## titanium monosilicide, film with its surfaces parallel to the (010) planes, about 9 Å thick
PBE results
DOS near EF (about ±0.2 eV): 0.599 states/eV per atom

## D03-ordered triiron aluminide
PBE results
DOS near EF (about ±0.2 eV): 0.904 states/eV per atom
average band velocity magnitude at EF: 2.528 10⁵ m/s
spin polarisation in the vicinity of the Fermi level: -47.03 %
maximum site-projected spin moment: 2.387 μ_B
experiment: ordered moment = 2.16 μB (DO3, for Fe, 298 K, Fe_II site (8 Fe neighbours), spin moment, neutron diffraction)

## trigonal SrAl2Si2(10-11) slab (space group P-3m1, no. 164), 9.8 Å film
PBEsol results
remark: doubtful
DOS near EF (about ±0.2 eV): 0.099 states/eV per atom

## TiCu2, film with its surfaces parallel to the (001) planes, about 9 Å thick (on the ordered crystal's own axes), with Si for the outermost Cu
LDA results
DOS near EF (about ±0.2 eV): 0.728 states/eV per atom

## Heusler FeCo2Ge (space group Fm-3m), (110) surface, 6.0 Å film
PBEsol results
DOS near EF (about ±0.2 eV): 0.754 states/eV per atom
spin polarisation in the vicinity of the Fermi level: -21.65 %
maximum site-projected spin moment: 2.875 μ_B

## MnP-type PdSi (space group Pnma), (001) surface, 15.4 Å film
PBEsol results
DOS near EF (about ±0.2 eV): 0.385 states/eV per atom

## L10 NiPt (space group P4/mmm), (110) surface, 9.5 Å film
WC results
DOS near EF (about ±0.2 eV): 1.560 states/eV per atom
spin polarisation in the vicinity of the Fermi level: -54.84 %
maximum site-projected spin moment: 0.802 μ_B

## LaFeSi (space group P4/nmm)
PBEsol results
DOS near EF (about ±0.2 eV): 0.889 states/eV per atom